Computed values

According to r2SCAN meta-GGA, AuSi7C8 (Cm) (distant pair) has a pair binding energy (negative = bound) of -1.658 eV.

According to GGA-PBEsol, Y7LuAsP3Te4 (C2/m) (distant pair) (remark: doubtful: the cell, or its vacuum, may be too small for this result) has a pair binding energy (negative = bound) of 0.018 eV.

According to HSE06 hybrid DFT, Fe9ReGe8 (P-62m) (distant pair) (remark: doubtful: it includes the strain energy of another functional's geometry) has a pair binding energy (negative = bound) of 0.279 eV.

According to GGA-PBEsol, Si15Cl (Cm) (far pair) (remark: doubtful) has a pair binding energy (negative = bound) of -1.761 eV.

At the r2SCAN+SOC level, Ti7PtC5 (Cm) (close pair) (remark: doubtful: it includes the strain energy of another functional's geometry) shows a pair binding energy (negative = bound) of 0.865 eV.

At the HISS level, Mg3Ti5BiO15 (P1) (pair in the middle configuration) (remark: doubtful: it includes the strain energy of another functional's geometry) shows a pair binding energy (negative = bound) of -0.656 eV.

At the SevenNet-0 (machine-learned potential) level, Ta8VN9 (R3m) (two dopants in close proximity) (remark: doubtful: the cell, or its vacuum, may be too small for this result) shows a pair binding energy (negative = bound) of -0.138 eV.

According to GGA-PBEsol, Ga2Al10SiAs5Sb6 (Cm) (distant pair) (remark: doubtful: the reference from which the result counts may be unsound) has a pair binding energy (negative = bound) of 0.136 eV.